Simulation summary

| Formula | Space group | System | Theory | Remark | Result | expt. |
|---|---|---|---|---|---|---|
| NbPd<sub>3</sub>Te<sub>3</sub> | C2/m, #12 | - | r2SCAN+rVV10 | - | magnetic moment per atom 0.00 μ_B/atom | - |
| La2NbAg | Fm-3m | - | r2SCAN | - | E<sub>form</sub> 0.23 eV/atom | - |
| C<sub>10</sub>MnTi<sub>15</sub> | R3m, #160 | - | r2SCAN | - | magnetic moment per atom 0.00 μ_B/atom | - |
| K2Mn7Fe4O20(OH)2 | Cm | - | r2SCAN+U | - | atomic volume 10.2 Å^3/atom | - |
| Ge<sub>2</sub>LuScV<sub>2</sub> | I4mm, #107 | - | r2SCAN | - | elastic shear modulus 64 GPa; Young's modulus 156 GPa | - |
| LaBiSnS5 | P2/m | - | r2SCAN+rVV10 | - | E<sub>form</sub> -1.10 eV/atom | - |
| MgAl3GeN5 | Pm | - | r2SCAN | - | mass per unit volume 3.77 g/cm3; formation energy with respect to competing phases 11 meV/atom; cohesive energy E<sub>c</sub> 5.29 eV/atom | - |
| CoLu<sub>2</sub>Ru<sub>3</sub> | R-3m, #166 | - | r2SCAN | - | magnetic moment per atom 0.14 μ_B/atom | - |
| BiCoGaO6 | P321 | - | r2SCAN+U+rVV10 | - | calculated E<sub>g</sub>^dir 0.73 eV | - |
| LaSnSbO6 | Pna21 | - | r2SCAN+rVV10 | - | mass per unit volume 6.68 g/cm3; cohesive energy E<sub>c</sub> 5.48 eV/atom | - |
| CoFe<sub>2</sub>Ni(101) | P4/mmm, #123 | - | r2SCAN | - | surface energy γ 2.42 J m-2 | - |
| Ag2CoAlF7 | No. 15 | - | r2SCAN+U | - | atomic volume 12.6 Å^3/atom | - |
| B<sub>4</sub>CoTa<sub>3</sub> | Pmmm, #47 | - | r2SCAN | - | calculated bandgap energy 0.00 eV | - |
| Se<sub>4</sub>TeTi<sub>2</sub>V | P-1, #2 | - | r2SCAN+rVV10 | - | E<sub>form</sub> -1.15 eV/atom | - |
| SSb<sub>4</sub>Se<sub>5</sub> | R-3m, #166 | - | r2SCAN+rVV10 | - | E<sub>form</sub> -0.27 eV/atom | - |
| CuLiMg<sub>6</sub>O<sub>8</sub> | Fm-3m, #225 | - | HSE06 | - | calculated bandgap energy 2.58 eV | - |
| rhombohedral Sb | R-3m, #166 | - | r2SCAN+D4 | - | mass per unit volume 6.56 g/cm3; formation energy with respect to competing phases 3 meV/atom; density of states at the Fermi level 0.07 per eV per atom | density 6.7 g/cm³ (cast) |
| Mo<sub>2</sub>O<sub>4</sub>Zn | Fd-3m, #227 | - | a test of r2SCAN+U's magnetic order (no splitting calculated) | not an altermagnet | HSE06-calculated average altermagnetic (AM) splitting of opposite-spin bands 0.000 eV | - |
| FrDy2AlO5 | Pnma | - | r2SCAN | - | atomic volume 16.1 Å^3/atom | - |
| Y6ZrO12 | R-3 | (0001) surface | r2SCAN | may be polar | surface energy γ 0.87 J m-2 | - |
| NiSbV | P6<sub>3</sub>/mmc, #194 | - | r2SCAN | - | magnetic moment per atom 0.00 μ_B/atom | - |
| CuNi<sub>7</sub> | Fm-3m, #225 | - | r2SCAN | - | magnetic moment per atom 0.58 μ_B/atom | - |
| Ga<sub>3</sub>GeMn<sub>4</sub> | R3, #146 | - | r2SCAN | - | elastic shear modulus 38 GPa; Young's modulus 98 GPa | - |
| SeV<sub>2</sub> | P4/nmm, #129 | - | r2SCAN+rVV10 | - | stabilisation energy of spiral magnetic order with respect to the lowest-energy collinear order 0.0 meV per magnetic atom; deviation from collinearity of the nearest mutually rotated spins in the spin spiral 0.00 degrees; spin-spiral rotation angle per unit length 0 ° per nm | - |
| As<sub>2</sub>Te<sub>3</sub>(010) | P2<sub>1</sub>/c, #14 | - | r2SCAN+D4 | - | surface energy γ 0.17 J m-2 | - |
| Ca<sub>2</sub>O<sub>5</sub>Y<sub>2</sub> | Cmcm, #63 | - | r2SCAN | - | E<sub>form</sub> -3.52 eV/atom | - |
| Mn<sub>5</sub>Te<sub>8</sub> | F-43m, #216 | - | r2SCAN | - | E<sub>form</sub> -0.43 eV/atom | - |
| BaCuFeF6 | P21/c | - | r2SCAN+U | - | E<sub>form</sub> -2.86 eV/atom | - |
| BaO<sub>6</sub>Sb<sub>2</sub> | P-31m, #162 | - | r2SCAN | - | E<sub>form</sub> -2.08 eV/atom | - |
| HfMnCoAl | P4/nmm | - | r2SCAN | - | E<sub>form</sub> -0.38 eV/atom | - |
| As<sub>3</sub>In<sub>4</sub>Na | R-3m, #166 | - | r2SCAN+rVV10 | - | atomic volume 27.6 Å^3/atom | - |
| GeSi | R-3m, #166 | - | r2SCAN+rVV10 | - | E<sub>form</sub> 0.01 eV/atom | - |